Calculated properties

G0W0@ωB97X-D3(BJ)//ωB97X-D3(BJ) run on gaseous Mo(NtBu)Me, name: (tert-butylimido)(methyl)molybdenum (remark: not checked against measurements) finished: ionization energy of occupied level 7, counted from the highest, degenerate levels grouped = 10.0 eV, ionization energy of occupied level 8, counted from the highest, degenerate levels grouped = 10.0 eV, ionization energy of occupied level 9, counted from the highest, degenerate levels grouped = 10.4 eV, ionization energy of occupied level 10, counted from the highest, degenerate levels grouped = 12.2 eV, ionization energy of occupied level 11, counted from the highest, degenerate levels grouped = 12.5 eV, ionization energy of occupied level 12, counted from the highest, degenerate levels grouped = 13.2 eV
G0W0@ωB97X-D3(BJ)//ωB97X-D3(BJ) run on gaseous MoO2Cl(NEt2), name: chloro(diethylamido)dioxomolybdenum (remark: not checked against measurements) finished: ionization energy of occupied level 7, counted from the highest, degenerate levels grouped = 13.2 eV, ionization energy of occupied level 8, counted from the highest, degenerate levels grouped = 13.5 eV, ionization energy of occupied level 9, counted from the highest, degenerate levels grouped = 13.8 eV, ionization energy of occupied level 10, counted from the highest, degenerate levels grouped = 13.9 eV, ionization energy of occupied level 11, counted from the highest, degenerate levels grouped = 14.0 eV, ionization energy of occupied level 12, counted from the highest, degenerate levels grouped = 14.1 eV
G0W0@ωB97X-D3(BJ)//ωB97X-D3(BJ) run on gaseous IrF3Cl, name: chlorotrifluoroiridium (remark: not checked against measurements) finished: ionization energy of occupied level 7, counted from the highest, degenerate levels grouped = 13.1 eV, ionization energy of occupied level 8, counted from the highest, degenerate levels grouped = 13.6 eV, ionization energy of occupied level 9, counted from the highest, degenerate levels grouped = 14.3 eV, ionization energy of occupied level 10, counted from the highest, degenerate levels grouped = 14.4 eV, ionization energy of occupied level 11, counted from the highest, degenerate levels grouped = 14.5 eV, ionization energy of occupied level 12, counted from the highest, degenerate levels grouped = 15.0 eV
G0W0@ωB97X-D3(BJ)//ωB97X-D3(BJ) run on gaseous MoCl2Br2, name: dibromodichloromolybdenum (remark: not checked against measurements) finished: ionization energy of occupied level 7, counted from the highest, degenerate levels grouped = 12.4 eV, ionization energy of occupied level 8, counted from the highest, degenerate levels grouped = 12.6 eV, ionization energy of occupied level 9, counted from the highest, degenerate levels grouped = 12.8 eV, ionization energy of occupied level 10, counted from the highest, degenerate levels grouped = 13.0 eV, ionization energy of occupied level 11, counted from the highest, degenerate levels grouped = 13.0 eV, ionization energy of occupied level 12, counted from the highest, degenerate levels grouped = 13.1 eV
G0W0@ωB97X-D3(BJ)//ωB97X-D3(BJ) run on gaseous Cu(allyl)2, name: bis(allyl)copper (remark: not checked against measurements) finished: ionization energy of occupied level 7, counted from the highest, degenerate levels grouped = 10.3 eV, ionization energy of occupied level 8, counted from the highest, degenerate levels grouped = 10.6 eV, ionization energy of occupied level 9, counted from the highest, degenerate levels grouped = 10.7 eV, ionization energy of occupied level 10, counted from the highest, degenerate levels grouped = 11.0 eV, ionization energy of occupied level 11, counted from the highest, degenerate levels grouped = 11.3 eV, ionization energy of occupied level 12, counted from the highest, degenerate levels grouped = 12.3 eV
G0W0@ωB97X-D3(BJ)//ωB97X-D3(BJ) run on gaseous RhCp(CO)(SMe2), name: carbonyl(cyclopentadienyl)(dimethyl sulfide)rhodium (remark: not checked against measurements) finished: ionization energy of occupied level 7, counted from the highest, degenerate levels grouped = 10.6 eV, ionization energy of occupied level 8, counted from the highest, degenerate levels grouped = 12.3 eV, ionization energy of occupied level 9, counted from the highest, degenerate levels grouped = 12.9 eV, ionization energy of occupied level 10, counted from the highest, degenerate levels grouped = 13.3 eV, ionization energy of occupied level 11, counted from the highest, degenerate levels grouped = 13.8 eV, ionization energy of occupied level 12, counted from the highest, degenerate levels grouped = 14.5 eV
G0W0@ωB97X-D3(BJ)//ωB97X-D3(BJ) run on gaseous WHCl, name: chlorohydridotungsten (remark: not checked against measurements) finished: ionization energy of occupied level 7, counted from the highest, degenerate levels grouped = 12.4 eV, ionization energy of occupied level 8, counted from the highest, degenerate levels grouped = 13.1 eV, ionization energy of occupied level 9, counted from the highest, degenerate levels grouped = 13.4 eV, ionization energy of occupied level 10, counted from the highest, degenerate levels grouped = 24.4 eV
G0W0@ωB97X-D3(BJ)//ωB97X-D3(BJ) run on gaseous HfCl(OEt), name: chloro(ethoxo)hafnium (remark: not checked against measurements; the spin-orbit correction may lower a closed shell slightly too much) finished: ionization energy of occupied level 7, counted from the highest, degenerate levels grouped = 15.0 eV, ionization energy of occupied level 8, counted from the highest, degenerate levels grouped = 16.6 eV, ionization energy of occupied level 9, counted from the highest, degenerate levels grouped = 20.8 eV, ionization energy of occupied level 10, counted from the highest, degenerate levels grouped = 24.1 eV, ionization energy of occupied level 11, counted from the highest, degenerate levels grouped = 24.3 eV, ionization energy of occupied level 12, counted from the highest, degenerate levels grouped = 30.7 eV
G0W0@ωB97X-D3(BJ)//ωB97X-D3(BJ) run on gaseous BCl3(NMe3), name: trichloro(trimethylamine)boron finished: ionization energy of occupied level 7, counted from the highest, degenerate levels grouped = 14.4 eV, ionization energy of occupied level 8, counted from the highest, degenerate levels grouped = 14.6 eV, ionization energy of occupied level 9, counted from the highest, degenerate levels grouped = 15.6 eV, ionization energy of occupied level 10, counted from the highest, degenerate levels grouped = 16.1 eV, ionization energy of occupied level 11, counted from the highest, degenerate levels grouped = 17.4 eV, ionization energy of occupied level 12, counted from the highest, degenerate levels grouped = 18.6 eV
G0W0@ωB97X-D3(BJ)//ωB97X-D3(BJ) run on gaseous SeMe(iPr), name: isopropyl(methyl)selenium finished: ionization energy of occupied level 7, counted from the highest, degenerate levels grouped = 15.4 eV, ionization energy of occupied level 8, counted from the highest, degenerate levels grouped = 15.8 eV, ionization energy of occupied level 9, counted from the highest, degenerate levels grouped = 18.6 eV
G0W0@ωB97X-D3(BJ)//ωB97X-D3(BJ) run on gaseous CCl2BrI, name: bromodichloroiodomethane finished: ionization energy of occupied level 7, counted from the highest, degenerate levels grouped = 15.8 eV, ionization energy of occupied level 8, counted from the highest, degenerate levels grouped = 16.2 eV, ionization energy of occupied level 9, counted from the highest, degenerate levels grouped = 19.6 eV
G0W0@ωB97X-D3(BJ)//ωB97X-D3(BJ) run on gaseous ScCl2(NiPr2), name: dichloro(diisopropylamido)scandium (remark: not checked against measurements) finished: ionization energy of occupied level 7, counted from the highest, degenerate levels grouped = 12.4 eV, ionization energy of occupied level 8, counted from the highest, degenerate levels grouped = 12.8 eV, ionization energy of occupied level 9, counted from the highest, degenerate levels grouped = 13.3 eV, ionization energy of occupied level 10, counted from the highest, degenerate levels grouped = 13.4 eV, ionization energy of occupied level 11, counted from the highest, degenerate levels grouped = 14.5 eV, ionization energy of occupied level 12, counted from the highest, degenerate levels grouped = 15.0 eV
G0W0@ωB97X-D3(BJ)//ωB97X-D3(BJ) run on gaseous SiF2I2, name: difluorodiiodosilane finished: ionization energy of occupied level 7, counted from the highest, degenerate levels grouped = 15.9 eV, ionization energy of occupied level 8, counted from the highest, degenerate levels grouped = 16.3 eV, ionization energy of occupied level 9, counted from the highest, degenerate levels grouped = 17.1 eV, ionization energy of occupied level 10, counted from the highest, degenerate levels grouped = 18.1 eV, ionization energy of occupied level 11, counted from the highest, degenerate levels grouped = 19.6 eV
G0W0@ωB97X-D3(BJ)//ωB97X-D3(BJ) run on gaseous RuI(CO)3, name: tricarbonyliodoruthenium (remark: not checked against measurements) finished: ionization energy of occupied level 7, counted from the highest, degenerate levels grouped = 10.3 eV, ionization energy of occupied level 8, counted from the highest, degenerate levels grouped = 10.6 eV, ionization energy of occupied level 9, counted from the highest, degenerate levels grouped = 11.0 eV, ionization energy of occupied level 10, counted from the highest, degenerate levels grouped = 15.1 eV, ionization energy of occupied level 11, counted from the highest, degenerate levels grouped = 16.3 eV, ionization energy of occupied level 12, counted from the highest, degenerate levels grouped = 17.0 eV
G0W0@ωB97X-D3(BJ)//ωB97X-D3(BJ) run on gaseous BMe2(acac), name: (acetylacetonato)dimethylborane finished: ionization energy of occupied level 7, counted from the highest, degenerate levels grouped = 13.0 eV, ionization energy of occupied level 8, counted from the highest, degenerate levels grouped = 13.4 eV, ionization energy of occupied level 9, counted from the highest, degenerate levels grouped = 13.7 eV, ionization energy of occupied level 10, counted from the highest, degenerate levels grouped = 14.3 eV, ionization energy of occupied level 11, counted from the highest, degenerate levels grouped = 14.9 eV, ionization energy of occupied level 12, counted from the highest, degenerate levels grouped = 15.2 eV
G0W0@ωB97X-D3(BJ)//ωB97X-D3(BJ) run on gaseous SeCl3, name: selenium trichloride (remark: not checked against measurements) finished: ionization energy of occupied level 7, counted from the highest, degenerate levels grouped = 12.5 eV, ionization energy of occupied level 8, counted from the highest, degenerate levels grouped = 13.1 eV, ionization energy of occupied level 9, counted from the highest, degenerate levels grouped = 13.9 eV, ionization energy of occupied level 10, counted from the highest, degenerate levels grouped = 14.5 eV, ionization energy of occupied level 11, counted from the highest, degenerate levels grouped = 15.4 eV, ionization energy of occupied level 12, counted from the highest, degenerate levels grouped = 15.6 eV
G0W0@ωB97X-D3(BJ)//ωB97X-D3(BJ) run on gaseous Rh(N2), name: (dinitrogen)rhodium (remark: not checked against measurements) finished: ionization energy of occupied level 7, counted from the highest, degenerate levels grouped = 15.5 eV, ionization energy of occupied level 8, counted from the highest, degenerate levels grouped = 16.1 eV, ionization energy of occupied level 9, counted from the highest, degenerate levels grouped = 19.4 eV, ionization energy of occupied level 10, counted from the highest, degenerate levels grouped = 34.1 eV
G0W0@ωB97X-D3(BJ)//ωB97X-D3(BJ) run on gaseous AlCl2(AsH3), name: (arsine)dichloroaluminium (remark: not checked against measurements) finished: ionization energy of occupied level 7, counted from the highest, degenerate levels grouped = 12.7 eV, ionization energy of occupied level 8, counted from the highest, degenerate levels grouped = 14.5 eV, ionization energy of occupied level 9, counted from the highest, degenerate levels grouped = 14.7 eV, ionization energy of occupied level 10, counted from the highest, degenerate levels grouped = 14.8 eV, ionization energy of occupied level 11, counted from the highest, degenerate levels grouped = 22.3 eV, ionization energy of occupied level 12, counted from the highest, degenerate levels grouped = 24.3 eV
G0W0@ωB97X-D3(BJ)//ωB97X-D3(BJ) run on gaseous Nb(OEt), name: ethoxoniobium (remark: not checked against measurements) finished: ionization energy of occupied level 7, counted from the highest, degenerate levels grouped = 14.1 eV, ionization energy of occupied level 8, counted from the highest, degenerate levels grouped = 15.6 eV, ionization energy of occupied level 9, counted from the highest, degenerate levels grouped = 16.1 eV, ionization energy of occupied level 10, counted from the highest, degenerate levels grouped = 20.1 eV, ionization energy of occupied level 11, counted from the highest, degenerate levels grouped = 23.8 eV, ionization energy of occupied level 12, counted from the highest, degenerate levels grouped = 29.7 eV
G0W0@ωB97X-D3(BJ)//ωB97X-D3(BJ) run on gaseous tBuCHO, name: 2,2-dimethylpropanal finished: ionization energy of occupied level 7, counted from the highest, degenerate levels grouped = 15.2 eV, ionization energy of occupied level 8, counted from the highest, degenerate levels grouped = 15.7 eV, ionization energy of occupied level 9, counted from the highest, degenerate levels grouped = 16.0 eV, ionization energy of occupied level 10, counted from the highest, degenerate levels grouped = 16.5 eV, ionization energy of occupied level 11, counted from the highest, degenerate levels grouped = 18.3 eV
G0W0@ωB97X-D3(BJ)//ωB97X-D3(BJ) run on gaseous AlHBr, name: bromohydridoaluminium (remark: not checked against measurements) finished: ionization energy of occupied level 7, counted from the highest, degenerate levels grouped = 14.6 eV, ionization energy of occupied level 8, counted from the highest, degenerate levels grouped = 23.9 eV
G0W0@ωB97X-D3(BJ)//ωB97X-D3(BJ) run on gaseous TiMeCl3, name: trichloro(methyl)titanium (remark: not checked against measurements) finished: ionization energy of occupied level 7, counted from the highest, degenerate levels grouped = 15.0 eV, ionization energy of occupied level 8, counted from the highest, degenerate levels grouped = 22.6 eV, ionization energy of occupied level 9, counted from the highest, degenerate levels grouped = 24.7 eV
G0W0@ωB97X-D3(BJ)//ωB97X-D3(BJ) run on gaseous GeH2Ph, name: dihydrido(phenyl)germanium (remark: not checked against measurements) finished: ionization energy of occupied level 7, counted from the highest, degenerate levels grouped = 12.4 eV, ionization energy of occupied level 8, counted from the highest, degenerate levels grouped = 12.7 eV, ionization energy of occupied level 9, counted from the highest, degenerate levels grouped = 13.6 eV, ionization energy of occupied level 10, counted from the highest, degenerate levels grouped = 14.6 eV, ionization energy of occupied level 11, counted from the highest, degenerate levels grouped = 15.1 eV, ionization energy of occupied level 12, counted from the highest, degenerate levels grouped = 15.5 eV
G0W0@ωB97X-D3(BJ)//ωB97X-D3(BJ) run on gaseous InCl2, name: indium dichloride (remark: not checked against measurements) finished: ionization energy of occupied level 7, counted from the highest, degenerate levels grouped = 14.8 eV, ionization energy of occupied level 8, counted from the highest, degenerate levels grouped = 24.1 eV, ionization energy of occupied level 9, counted from the highest, degenerate levels grouped = 24.4 eV, ionization energy of occupied level 10, counted from the highest, degenerate levels grouped = 26.0 eV, ionization energy of occupied level 11, counted from the highest, degenerate levels grouped = 26.0 eV, ionization energy of occupied level 12, counted from the highest, degenerate levels grouped = 26.1 eV
G0W0@ωB97X-D3(BJ)//ωB97X-D3(BJ) run on gaseous CoCl2(thf), name: dichloro(tetrahydrofuran)cobalt (remark: not checked against measurements) finished: ionization energy of occupied level 7, counted from the highest, degenerate levels grouped = 11.2 eV, ionization energy of occupied level 8, counted from the highest, degenerate levels grouped = 11.5 eV, ionization energy of occupied level 9, counted from the highest, degenerate levels grouped = 11.5 eV, ionization energy of occupied level 10, counted from the highest, degenerate levels grouped = 11.5 eV, ionization energy of occupied level 11, counted from the highest, degenerate levels grouped = 11.6 eV, ionization energy of occupied level 12, counted from the highest, degenerate levels grouped = 11.7 eV
G0W0@ωB97X-D3(BJ)//ωB97X-D3(BJ) run on gaseous Se(NHMe)2, name: bis(methylamido)selenium finished: ionization energy of occupied level 7, counted from the highest, degenerate levels grouped = 14.7 eV, ionization energy of occupied level 8, counted from the highest, degenerate levels grouped = 15.1 eV, ionization energy of occupied level 9, counted from the highest, degenerate levels grouped = 15.3 eV, ionization energy of occupied level 10, counted from the highest, degenerate levels grouped = 16.1 eV, ionization energy of occupied level 11, counted from the highest, degenerate levels grouped = 16.9 eV
G0W0@ωB97X-D3(BJ)//ωB97X-D3(BJ) run on gaseous Mo(Me-amd), name: (N,N'-dimethylacetamidinato)molybdenum (remark: not checked against measurements) finished: ionization energy of occupied level 7, counted from the highest, degenerate levels grouped = 8.8 eV, ionization energy of occupied level 8, counted from the highest, degenerate levels grouped = 9.9 eV, ionization energy of occupied level 9, counted from the highest, degenerate levels grouped = 10.3 eV, ionization energy of occupied level 10, counted from the highest, degenerate levels grouped = 11.1 eV, ionization energy of occupied level 11, counted from the highest, degenerate levels grouped = 11.4 eV, ionization energy of occupied level 12, counted from the highest, degenerate levels grouped = 11.5 eV
G0W0@ωB97X-D3(BJ)//ωB97X-D3(BJ) run on gaseous CF2ClCF2Cl, name: 1,2-dichlorotetrafluoroethane finished: ionization energy of occupied level 7, counted from the highest, degenerate levels grouped = 16.0 eV, ionization energy of occupied level 8, counted from the highest, degenerate levels grouped = 16.2 eV, ionization energy of occupied level 9, counted from the highest, degenerate levels grouped = 16.4 eV, ionization energy of occupied level 10, counted from the highest, degenerate levels grouped = 17.0 eV, ionization energy of occupied level 11, counted from the highest, degenerate levels grouped = 17.6 eV, ionization energy of occupied level 12, counted from the highest, degenerate levels grouped = 19.0 eV
G0W0@ωB97X-D3(BJ)//ωB97X-D3(BJ) run on gaseous SiCl2(OH), name: dichloro(hydroxo)silicon (remark: not checked against measurements) finished: ionization energy of occupied level 7, counted from the highest, degenerate levels grouped = 13.9 eV, ionization energy of occupied level 8, counted from the highest, degenerate levels grouped = 13.9 eV, ionization energy of occupied level 9, counted from the highest, degenerate levels grouped = 14.5 eV, ionization energy of occupied level 10, counted from the highest, degenerate levels grouped = 14.9 eV, ionization energy of occupied level 11, counted from the highest, degenerate levels grouped = 16.3 eV, ionization energy of occupied level 12, counted from the highest, degenerate levels grouped = 16.7 eV
G0W0@ωB97X-D3(BJ)//ωB97X-D3(BJ) run on gaseous TaCl5, name: tantalum pentachloride (remark: not checked against measurements) finished: ionization energy of occupied level 7, counted from the highest, degenerate levels grouped = 15.1 eV, ionization energy of occupied level 8, counted from the highest, degenerate levels grouped = 24.9 eV, ionization energy of occupied level 9, counted from the highest, degenerate levels grouped = 25.4 eV, ionization energy of occupied level 10, counted from the highest, degenerate levels grouped = 26.0 eV
G0W0@ωB97X-D3(BJ)//ωB97X-D3(BJ) run on gaseous Mn(OAc), name: (acetato)manganese (remark: not checked against measurements) finished: ionization energy of occupied level 7, counted from the highest, degenerate levels grouped = 13.2 eV, ionization energy of occupied level 8, counted from the highest, degenerate levels grouped = 13.4 eV, ionization energy of occupied level 9, counted from the highest, degenerate levels grouped = 13.7 eV, ionization energy of occupied level 10, counted from the highest, degenerate levels grouped = 13.9 eV, ionization energy of occupied level 11, counted from the highest, degenerate levels grouped = 14.3 eV, ionization energy of occupied level 12, counted from the highest, degenerate levels grouped = 14.6 eV
G0W0@ωB97X-D3(BJ)//ωB97X-D3(BJ) run on gaseous SnMe2(SiH3), name: dimethyl(silyl)tin (remark: not checked against measurements) finished: ionization energy of occupied level 7, counted from the highest, degenerate levels grouped = 13.9 eV, ionization energy of occupied level 8, counted from the highest, degenerate levels grouped = 14.2 eV, ionization energy of occupied level 9, counted from the highest, degenerate levels grouped = 14.3 eV, ionization energy of occupied level 10, counted from the highest, degenerate levels grouped = 14.9 eV, ionization energy of occupied level 11, counted from the highest, degenerate levels grouped = 17.8 eV, ionization energy of occupied level 12, counted from the highest, degenerate levels grouped = 22.0 eV